diamond (carbon), Cr substitutional, defect conc. 1E20/cm³, zero charge, 2 unpaired e⁻ | PBEsol (partly with r²SCAN force constants) + T-matrix and Boltzmann transport (remark: the same calculation in r2SCAN missed its lab check; leaves out scattering by the defect's spin or reorientation; from a small supercell, whose images affect the defect strongly) | mean phonon-defect scattering rate (4 THz) 2.0 ns⁻¹ | mean phonon-defect scattering rate (6 THz) 120 ns⁻¹ | mean phonon-defect scattering rate (8 THz) 160 ns⁻¹ | mean phonon-defect scattering rate (12 THz) 68 ns⁻¹ | mean phonon-defect scattering rate (16 THz) 160 ns⁻¹ | mean phonon-defect scattering rate (24 THz) 110 ns⁻¹
tetragonal (P42/nmc) Hf0.5Zr0.5O2 doped with P on 12.5% of the cation sites and charge-compensating vacancies on 3.12% of the cation sites, zero external stress, random alloy modelled by one Zr14Hf13P4O64 SQS | r²SCAN+rVV10 (remark: the tetragonal cell is distorted, and is tetragonal only on average) | effective coordination number of O 2.6 | mean bond length of O 1.969 Å
gas-phase EI fragmentation CF2Cl + e⁻ → [CF2]⁺ + Cl + 2e⁻ | B2GP-PLYP-D3(BJ)//ωB97X-D3(BJ) (remark: not checked against measurements) | thermochemical threshold energy at 0 K 13.34 eV
reaction Al(C2H5)(Cp)* → Al(C2H5)* + (Cp)* on Al/Co-terminated CoAl(110) | r²SCAN+rVV10//rev-vdW-DF2 (remark: the same calculation in rev-vdW-DF2 missed its lab check; the slab's lower magnetic state isn't used) | activation barrier from the adsorbed reactant 0.60 eV